{"formula": "TiPb2O5", "sg": "No. 7", "xc": "r²SCAN+rVV10", "density [g/cm³]": 8.78, "energy above competing phases [meV/atom]": 40, "cohesive energy [eV/atom]": 5.14, "states at Fermi level [per eV per atom]": 0.07}
{"formula": "HfLa2O5", "sg": "No. 36", "case": "(021) face", "xc": "r2SCAN meta-GGA", "surface energy [J/m2]": 0.90}
{"formula": "Fe2Nb4O13", "sg": "C2/m", "xc": "r2SCAN meta-GGA", "largest atomic moment [μB]": 3.82, "lead of parallel spins over the best other order [meV per magnetic atom]": -123.1}
{"formula": "Bi3V", "sg": "No. 64", "case": "double counting: fixed, bands: r2scan, kelvin: 600", "xc": "r²SCAN+DMFT at 600 K with a fixed double counting, paramagnetic", "paramagnet's gap by DMFT [eV]": 0.0, "mass enhancement by DMFT": 1.45, "electronic heat capacity coefficient γ by DMFT, per formula unit [mJ/(mol K²)]": 6.7, "paramagnet's largest lasting local moment along one axis by DMFT [μB]": 0.78, "largest instantaneous local moment along one axis by DMFT [μB]": 2.14}
{"formula": "TiSi7C8", "sg": "No. 156", "xc": "HSE06 hybrid DFT", "volume [Å³/atom]": 10.6}
{"formula": "Sn2O4Se", "sg": "No. 12", "xc": "r²SCAN+rVV10", "density [g/cm³]": 5.37, "energy above competing phases [meV/atom]": 554, "cohesive energy [eV/atom]": 4.12}
{"formula": "Sn3BN5", "sg": "No. 62", "xc": "r2SCAN meta-GGA", "magnetic moment [μB/atom]": 0.00}
{"formula": "Ni4Cu", "sg": "R-3m", "case": "double counting: fixed, bands: pbesol, kelvin: 600", "xc": "PBEsol+DMFT at 600 K with a fixed double counting, paramagnetic", "paramagnet's gap by DMFT [eV]": 0.0, "mass enhancement by DMFT": 1.98, "electronic heat capacity coefficient γ by DMFT, per formula unit [mJ/(mol K²)]": 77.4, "paramagnet's largest lasting local moment along one axis by DMFT [μB]": 0.31, "largest instantaneous local moment along one axis by DMFT [μB]": 1.04}
{"formula": "Co2GeS4", "sg": "No. 121", "xc": "HSE06 hybrid DFT", "calculated least direct gap [eV]": 2.87}
{"formula": "Al3B2", "sg": "No. 224", "xc": "r2SCAN meta-GGA", "magnetic moment [μB/atom]": 0.04}
{"formula": "DyVO4 (dysprosium vanadate)", "sg": "No. 14", "xc": "r2SCAN meta-GGA", "remark": "4f moments left out", "magnetic moment [μB/atom]": 0.00}
{"formula": "InAuPbO5", "sg": "No. 19", "xc": "r²SCAN+rVV10", "formation energy [eV/atom]": -1.06}
{"formula": "RuGaO4", "sg": "No. 14", "xc": "r2SCAN meta-GGA", "largest atomic moment [μB]": 1.40, "magnetisation [T]": 0.00, "lead of parallel spins over the best other order [meV per magnetic atom]": -157.4}
{"formula": "ZnRh5Mg2B2", "sg": "No. 127", "case": "(310) face", "xc": "r2SCAN meta-GGA", "surface energy [J/m2]": 2.01}
{"formula": "Al3Li2AsS4", "sg": "No. 119", "case": "(118) face", "xc": "r2SCAN meta-GGA", "surface energy [J/m2]": 0.76}
{"formula": "CoMgCuO3", "sg": "No. 11", "xc": "r²SCAN+U", "largest atomic moment [μB]": 2.55, "magnetisation [T]": 0.00, "lead of parallel spins over the best other order [meV per magnetic atom]": -54}
{"formula": "MoHfZnO6", "sg": "No. 13", "xc": "r2SCAN meta-GGA", "formation energy [eV/atom]": -2.56}
{"formula": "Ca3P2 (calcium phosphide)", "sg": "No. 167", "observed": "Ca3P2 (phase not stated): formation enthalpy = -120 kcal/mol", "xc": "r2SCAN meta-GGA", "formation energy [eV/atom]": -1.30}
{"formula": "Ga2Sc6B", "sg": "No. 225", "xc": "r2SCAN meta-GGA", "bulk modulus [GPa]": 72}
{"formula": "MnO2", "sg": "Pbcn", "xc": "HSE06 hybrid DFT", "mean altermagnetic splitting in HSE06 [eV]": 0.062}
{"formula": "PtCaOF2", "sg": "No. 40", "xc": "r2SCAN meta-GGA", "volume [Å³/atom]": 13.8}
{"formula": "HfZn3PN5", "sg": "No. 9", "xc": "r²SCAN+rVV10", "calculated band gap [eV]": 2.50}
{"formula": "GdLa2O4", "sg": "No. 194", "xc": "r2SCAN meta-GGA", "formation energy [eV/atom]": -3.47}
{"formula": "V2SiSe5", "sg": "No. 2", "xc": "r²SCAN+rVV10", "formation energy [eV/atom]": -0.78}